First-principles data

r²SCAN ΔSCF gives a Zn atom (neighbours O at 1.91, 1.99, 2.04 and 2.13 Å; nearest metal Ga at 2.91 Å; 2.12 Å from the defect) at an O vacancy (charge +2; the missing O was bonded to 2 In and 2 Zn; nearest metals Zn at 2.1 Å, In at 2.3 Å, In at 2.4 Å, Zn at 2.6 Å and Ga at 3.2 Å) in glassy InGaZnO4 (remark: not checked against measurements; a learned potential made the glass; without the cell's charged background, about 0.2 eV higher per unit of positive charge) an EB(Zn 2p) − ⟨EB(Zn 2p, defect-free film)⟩ of 0.57 eV.